## HfWO₄ [P2₁/c, monoclinic]
r2SCAN meta-GGA results
density: 10.17 g cm⁻³
energy above the convex hull of competing phases: 40 meV per atom
atomization energy per atom: 7.19 eV per atom
total DOS at the Fermi energy: 0.06 per eV per atom

## Y₂Ni₂S₅ [P3, trigonal]
r2SCAN+rVV10 results
maximum atomic magnetic moment μ_max: 1.27 Bohr magnetons
saturation magnetic polarisation J_s: 0.00 T
Fermi-level spin polarization magnitude: 100 %